Calculated properties

rhombohedral Ba3La3LuO9 [R3] by r²SCAN → mean electron effective mass 0.55 electron masses
cubic CaSiO3 perovskite [Pm-3m], at 9 GPa by AM05 → mean electron effective mass 0.41 electron masses
rhombohedral Ge5Si2 [R3m] by GGA-PBEsol (remark: doubtful) → mean electron effective mass 0.04 electron masses
monoclinic SnGeSi2O8 [Pm] by mTASK → mean electron effective mass 0.39 electron masses